Calculated properties

In4SiS3 (Fmmm, no. 69) by v2-sregTM -> near-Fermi-level density of states (DOS, window half-width ≈ 0.4 eV) 0.249 states/eV per atom
BaK2GeSSe3 (P1, no. 1) by DFT (PBEsol) -> ΔH_f -1.16 eV/atom
Fe4STe3 (P4mm, no. 99), +4.5% equibiaxial strain in (001) by HSE06 hybrid DFT -> highest spin moment of any atom 3.142 Bohr magnetons
BaSbAs2 (C2/m), at 2 GPa by r2SCAN meta-GGA -> a-axis lattice constant 10.23 Å, length of lattice vector b 7.913 Å, unit cell dimension c 6.179 Å, density 5.885 g cm⁻³, avg. NN distance r_NN 2.705 Å, shortest bond length from As to its first coordination sphere 2.453 Å
Y6Co4AgAu (I4/mmm, no. 139) by DFT (PBEsol) (remark: without LO-TO splitting) -> highest optical phonon frequency at Γ 197 cm⁻¹
W2V2S5Te3 (Pm, no. 6) by r²SCAN+D3(BJ) -> a-axis lattice constant 5.707 Å, length of lattice vector b 3.287 Å, unit cell dimension c 13.28 Å, density 6.758 g cm⁻³, avg. NN distance r_NN 2.441 Å, conventional unit cell angle β 92.56 degrees
L12 Ni3Fe (Pm-3m, no. 221), +3% equibiaxial strain in (111) by PBEsol+SOC -> theoretical energy band gap 0.00 eV
HfPdSb (P-62m, no. 189), +1% equibiaxial strain in (0001) by LAK -> near-Fermi-level density of states (DOS, window half-width ≈ 0.2 eV) 0.730 states/eV per atom
Ca2ScAuS6 (Fm-3m, no. 225) by BEEF-vdW -> V/N 23.3 Å^3/atom
Cr2CdC (Cm, no. 8), spin-parallel state by DFT (PBEsol) -> near-Fermi-level density of states (DOS, window half-width ≈ 0.4 eV) 0.883 states/eV per atom, spin polarization near the Fermi level 1.58 %
LaNiO2 (P4/mmm) by LDA+U -> net magnetic moment μ 0.23 μB/atom
AuCl3 (gold(III) chloride) (P21/c, no. 14), P = 4 GPa by HSE06+D3 -> theoretical energy band gap 2.34 eV
Co2NiAg3 (P3m1, no. 156) by DFT (PBEsol) -> ΔH_f 0.32 eV/atom
Mg6SSeTe4 (P3m1) by MACE-MPA-0 (machine-learned potential) (remark: without LO-TO splitting) -> highest optical phonon frequency at Γ 345 cm⁻¹
SrCd2YTe4 (P2/m, no. 10) by r²SCAN+SOC -> near-Fermi-level density of states (DOS, window half-width ≈ 0.2 eV) 0.503 states/eV per atom
rutile (titanium dioxide) by DFT-LDA -> theoretical E_g^dir 1.852 eV [lab value: smallest direct gap = 3.2 eV (rutile)]
ZnSnS (P21/m, no. 11) by DFT (PBEsol) -> V/N 21.6 Å^3/atom
Sr2HfPtO6 (C2/m, no. 12) by SOGGA (remark: doubtful) -> effective mass of electrons 0.48 mₑ
C18H19F2FeN6O3S2 (Cc, no. 9) by rVV10 (remark: doubtful) -> V/N 10.2 Å^3/atom
HfPdCuIn (F-43m, no. 216) by DFT (PBEsol) -> stiffness matrix element C44 79.93 GPa, ν_VRH 0.370, isotropic aggregate V_P 4.240 km/s, shear sound speed (polycrystalline) 1.926 km/s, Debye temperature from elastic wave velocities 254.0 K
Nb3Al2 (P4/mbm, no. 127), P = 20 GPa by WC -> theoretical energy band gap 0.00 eV
MnTe2 (manganese ditelluride) (Cmce, no. 64), -0.8% equibiaxial strain in (001) by rev-vdW-DF2 -> longest Mn–X distance (X = first-shell neighbor) 2.660 Å, strain perpendicular to the (001) plane 1.006 %
Mo16AgAu (C2/m, no. 12), +1.6% axial strain along [100] at fixed cross-section by PET-MAD-S 1.6 (machine-learned potential) -> strain energy per atom 3.427 meV/atom, uniaxial stress σ (positive in tension) 4.289 GPa
Zr3N4 (zirconium(IV) nitride) (Fd-3m, no. 227) by LAK (remark: doubtful: it includes the strain energy of another functional's geometry) -> ΔH_f -1.76 eV/atom
rutile tungsten dioxide, P = 1.5 GPa by r2SCAN meta-GGA -> a-axis lattice constant 4.972 Å, unit cell dimension c 2.681 Å, density 10.81 g cm⁻³, avg. NN distance r_NN 1.966 Å, shortest bond length from O to its first coordination sphere 1.966 Å, longest O–X distance (X = first-shell neighbor) 2.049 Å [lab value: WO2 (MoO2 type, monoclinic, P21/c) at ambient pressure: density = 10.82 g/cm³ (X-ray)]
Mn4NiC2As (P-6m2, no. 187), +1.6% equibiaxial strain in (11-20) by DFT (PBEsol) -> a-axis lattice constant 2.914 Å, unit cell dimension c 11.72 Å, density 7.382 g cm⁻³, avg. NN distance r_NN 2.093 Å, shortest bond length from C to its first coordination sphere 1.938 Å, longest C–X distance (X = first-shell neighbor) 1.997 Å
W2RuPd2Si4 (P3m1, no. 156) by r2SCAN meta-GGA -> near-Fermi-level density of states (DOS, window half-width ≈ 0.2 eV) 0.367 states/eV per atom, G_VRH 50.59 GPa, Young's modulus E in the Hill approximation 138.2 GPa, stiffness matrix element C11 250.4 GPa, stiffness matrix element C12 150.8 GPa, stiffness matrix element C13 125.0 GPa
In2Ga5As7 (R3m, no. 160) by r2SCAN meta-GGA -> density 5.370 g cm⁻³, avg. NN distance r_NN 2.482 Å, a-axis lattice constant 4.094 Å, unit cell dimension c 70.47 Å, mean bond length between the As site and its 4 nearest neighbours 2.512 Å
14H-silicon carbide by mBJ -> effective mass of electrons 0.51 mₑ [lab value: SiC (phase not stated): electron mass = 0.6 m_e (mean value)]
Ga8N3As4Sb (P3m1, no. 156) by TM -> near-Fermi-level density of states (DOS, window half-width ≈ 0.4 eV) 0.116 states/eV per atom
2H-niobium disulfide (P63/mmc, no. 194), uniaxial [11-20] strain of +1% by r²SCAN+D3(BJ) -> V/N 19.2 Å^3/atom
Pb4GeS5 (I4, no. 79), -0.8% equibiaxial strain in (001) by AM05 -> theoretical energy band gap 0.63 eV